bilayer of α-In2Se3-type Al2Te3 (fourfold side down) in AbBcA AcCbA stacking, bottom-up stacking notation, uppercase anions by rev-vdW-DF2 (remark: not checked against measurements; rough, as the gap is nearly or fully closed; sensitive to the choice of valence shells) => E$_{rel}$ (reference: AbBcA BaAcB stacking) 93.53 meV per unit cell, interlayer spacing d (between the facing atomic planes) 4.191 Å